Relaxed structures from a DFT study of the reaction (CH3)3CNH2* → (CH3)3CNH* + H* on Mo(110) precovered with 3.6 N(CH3)2 per nm²

They can include metastable forms and reference structures, such as a clean host or a free molecule. Learned potentials proposed many of the starting structures, and made any amorphous part.

A slab (C8H24Mo64N4), relaxed in rev-vdW-DF2 with the first 32 atoms held:
100
Lattice="10.9074 0 0 -3.6358 10.2836 0 0 0 25" pbc="T T F"
Mo 0 0 6
Mo 2.727 0 6
Mo 5.454 0 6
Mo 8.181 0 6
Mo -0.909 2.571 6
Mo 1.818 2.571 6
Mo 4.545 2.571 6
Mo 7.272 2.571 6
Mo -1.818 5.142 6
Mo 0.909 5.142 6
Mo 3.636 5.142 6
Mo 6.363 5.142 6
Mo -2.727 7.713 6
Mo 0 7.713 6
Mo 2.727 7.713 6
Mo 5.454 7.713 6
Mo 0.909 1.285 8.226
Mo 3.636 1.285 8.226
Mo 6.363 1.285 8.226
Mo 9.089 1.285 8.226
Mo 0 3.856 8.226
Mo 2.727 3.856 8.226
Mo 5.454 3.856 8.226
Mo 8.181 3.856 8.226
Mo -0.909 6.427 8.226
Mo 1.818 6.427 8.226
Mo 4.545 6.427 8.226
Mo 7.272 6.427 8.226
Mo -1.818 8.998 8.226
Mo 0.909 8.998 8.226
Mo 3.636 8.998 8.226
Mo 6.363 8.998 8.226
Mo 5.47 0.007 10.43
Mo 9.987 2.566 10.449
Mo -0.882 10.273 10.445
Mo 4.559 10.28 10.447
Mo 1.805 2.586 10.476
Mo 4.536 2.594 10.466
Mo 7.273 2.575 10.462
Mo -1.807 5.135 10.451
Mo 0.909 5.133 10.457
Mo 6.351 5.14 10.458
Mo 3.629 5.155 10.47
Mo -0.01 7.728 10.495
Mo 2.725 7.711 10.477
Mo 5.456 7.72 10.456
Mo 8.163 7.721 10.479
Mo -3.608 10.253 10.484
Mo 0.919 1.247 12.548
Mo 3.673 1.275 12.55
Mo -0.841 6.382 12.548
Mo 6.378 1.3 12.575
Mo 9.088 1.3 12.585
Mo 8.21 3.828 12.592
Mo 5.393 3.855 12.598
Mo 7.254 6.396 12.555
Mo 3.63 9.053 12.559
Mo 2.661 3.803 12.685
Mo -0.029 3.886 12.687
Mo 4.552 6.395 12.659
Mo 1.9 6.49 12.689
Mo 0.869 8.978 12.665
Mo 6.36 9.011 12.674
Mo -1.853 9.057 12.892
N 1.211 3.699 14.463
N 3.388 6.68 14.471
N 7.472 8.687 14.508
N -0.289 9.112 14.506
H 1.427 1.561 14.639
H 7.866 6.541 14.579
H 3.055 8.834 14.58
H 3.638 0.964 14.756
H -0.647 7.058 14.947
H 1.099 5.744 15.04
H 10.589 0.372 15.104
H 3.587 4.646 15.103
C 1.205 2.467 15.25
C 7.415 7.382 15.177
C 3.438 7.962 15.18
C 3.595 0.015 15.335
C 0.855 4.75 15.435
C -0.301 7.982 15.442
C 3.757 5.664 15.483
H 6.385 7.121 15.471
H 4.45 8.195 15.559
C 7.151 9.677 15.553
H -0.228 4.72 15.667
H 0.236 2.325 15.764
H 4.826 5.745 15.756
H 0.702 7.784 15.864
H 0.931 10.216 15.858
H 2.009 2.484 16.015
H 2.801 0.151 16.097
H 8.035 7.367 16.095
H 2.749 7.962 16.051
H 6.242 9.377 16.109
H -0.98 8.192 16.292
H -2.932 9.765 16.289
H 1.402 4.6 16.385
H 3.171 5.813 16.41
